CdGa$_2$SnAs$_4$ (cadmium gallium tin arsenide) (space group I$\bar{4}$2m) by PET-OMat-S+D3(BJ) (machine-learned potential) → Voigt–Reuss–Hill shear modulus 25.07 GPa, Young's modulus (Voigt–Reuss–Hill average) 65.96 GPa, C$_{11}$ 79.48 GPa, C$_{12}$ 49.47 GPa, C$_{13}$ 48.79 GPa, C$_{33}$ 82.54 GPa
Ni6Al5Ge (space group Cmmm) by MACE-MPA-0 (machine-learned potential) → Voigt–Reuss–Hill shear modulus 55.10 GPa, Young's modulus (Voigt–Reuss–Hill average) 148.8 GPa, ν (Hill average) 0.351, longitudinal sound velocity v$_l$ (polycrystalline) 6.114 km s⁻¹, aggregate shear-wave velocity V$_S$ 2.933 km s⁻¹, Debye temperature Θ$_D$ from the average sound velocity 427.8 K
intermetallic NbZrInAl (space group P4mm) by PET-OMAD-S (machine-learned potential) → Voigt–Reuss–Hill shear modulus 42.41 GPa, Young's modulus (Voigt–Reuss–Hill average) 113.6 GPa, C$_{11}$ 196.8 GPa, C$_{12}$ 57.96 GPa, C$_{13}$ 97.87 GPa, C$_{33}$ 157.5 GPa
intermetallic Ti$_5$W$_4$ (space group P$\bar{3}$m1) by PET-OMat-S (machine-learned potential) → Voigt–Reuss–Hill shear modulus 30.98 GPa, Young's modulus (Voigt–Reuss–Hill average) 87.23 GPa, C$_{11}$ 203.0 GPa, C$_{12}$ 133.2 GPa, C$_{13}$ 136.0 GPa, C$_{33}$ 202.6 GPa
Co5Pd4 (space group I4/mmm) by PET-OMat-S (machine-learned potential) → Voigt–Reuss–Hill shear modulus 75.60 GPa, Young's modulus (Voigt–Reuss–Hill average) 194.9 GPa, C$_{11}$ 277.7 GPa, C$_{12}$ 70.81 GPa, C$_{13}$ 117.4 GPa, C$_{33}$ 218.8 GPa
Cd$_2$Pt$_6$Si (cadmium platinum silicide) (space group C2/m) by DFT-PBEsol → Voigt–Reuss–Hill shear modulus 49.16 GPa, Young's modulus (Voigt–Reuss–Hill average) 135.7 GPa, ν (Hill average) 0.380, longitudinal sound velocity v$_l$ (polycrystalline) 4.000 km s⁻¹, aggregate shear-wave velocity V$_S$ 1.761 km s⁻¹, Debye temperature Θ$_D$ from the average sound velocity 232.2 K
intermetallic Pt$_7$Ni (space group I4/mmm) by SevenNet-l3i5 (machine-learned potential) (remark: not the ground state) → Voigt–Reuss–Hill shear modulus 66.61 GPa, Young's modulus (Voigt–Reuss–Hill average) 183.4 GPa, highest zone-center phonon frequency of the computed cell 172.5 cm⁻¹, ν (Hill average) 0.377, longitudinal sound velocity v$_l$ (polycrystalline) 4.170 km s⁻¹, aggregate shear-wave velocity V$_S$ 1.854 km s⁻¹
TlNiInF6 (space group P312), on the lattice of TlNiGaF6 by DFT (r2SCAN) → Voigt–Reuss–Hill shear modulus 11.67 GPa, Young's modulus (Voigt–Reuss–Hill average) 32.95 GPa, C$_{11}$ 85.89 GPa, C$_{12}$ 63.70 GPa, C$_{13}$ 51.99 GPa, C$_{33}$ 66.02 GPa